Calculations on SrGeS3 (space group Pm-3m) with vdW-DF2 yield a density of states within about 0.2 eV of the Fermi level of 0.661 states/eV per atom, a shear modulus (Hill average) of 20.47 GPa, a Young's modulus (Hill average) of 53.43 GPa, an elastic constant C11 of 86.64 GPa, an elastic constant C12 of 25.25 GPa and an elastic constant C44 of 15.52 GPa.